DFT results

When interstitial Mn in GaSb is calculated with r²SCAN+rVV10 (remark: a lower state may be missing; this charge state isn't settled), the on-site magnetic moment of Mn in the +2 charge state, integrated over the PAW sphere is 4.21 μB and the on-site magnetic moment of Mn in the +1 charge state, integrated over the PAW sphere is 3.81 μB.